DFT results

Calculations on AlGaF6 in R-3, no. 148 (under biaxial strain of +1.5% in the (0001) plane) with DFT (PBE) yield a strain along the (0001) plane normal of -0.610 %.
Calculations on InGa2AlO6 in R3, no. 146 (under biaxial strain of -1% in the (0001) plane) with DFT (PBE) yield a strain along the (0001) plane normal of 0.722 %.
Calculations on Sn2GeSi4 in R3m, no. 160 (under biaxial strain of -0.5% in the (0001) plane) with DFT (PBE) yield a strain along the (0001) plane normal of 0.256 %.
With DFT (PBEsol), we obtain for Zn2SSe in P3m1 (+2.4% biaxial strain in the (0001) plane) a strain along the (0001) plane normal of -1.488 %.
With DFT (PBE), we obtain for LaIr3Si2 in P6/mmm, no. 191 (under biaxial strain of -3% in the (0001) plane) a strain along the (0001) plane normal of 2.207 %.
With PBE+D3(BJ), we obtain for ZrReS4 in P-6m2, no. 187 (under biaxial strain of -1% in the (0001) plane) a strain along the (0001) plane normal of 0.176 %.
Calculations on Pb3SiS8 in R-3m, no. 166 (under biaxial strain of -0.8% in the (0001) plane) with DFT-LDA yield a strain along the (0001) plane normal of 0.463 %.
Calculations on alpha-quartz silica in P3_221, no. 154 (under biaxial strain of +1.2% in the (0001) plane) with DFT (PBE) yield a strain along the (0001) plane normal of -0.259 %.
With DFT-LDA, we obtain for AuGaTe2 in P3m1, no. 156 (under biaxial strain of -1% in the (0001) plane) a strain along the (0001) plane normal of 0.877 %.
With DFT (PBEsol), we obtain for Bi2RuFeO6 in R3 (-3.6% biaxial strain in the (0001) plane) a strain along the (0001) plane normal of 7.058 %.
With DFT (PBEsol), we obtain for Al4Hf3C6 in R-3m, no. 166 (under biaxial strain of -1.5% in the (0001) plane) a strain along the (0001) plane normal of 0.666 %.
Calculations on Ge2Y2Te5 in P-3m1, no. 164 (under biaxial strain of +3% in the (0001) plane) with rev-vdW-DF2 yield a strain along the (0001) plane normal of -2.257 %.